crystal & case & theory & remark & Co 4s share of the orbital emptied by vertical ionization [%] & Co 3d share of the orbital emptied by vertical ionization [%] & N 2p share of the orbital emptied by vertical ionization [%] & root-mean-square radius of the orbital emptied by vertical ionization [Å] \\
\hline
gaseous Co(NH2) & name: amidocobalt & ωB97M-V//ωB97X-D3(BJ) & spin-contaminated & 52 & 41 & 5 & 1.4 \\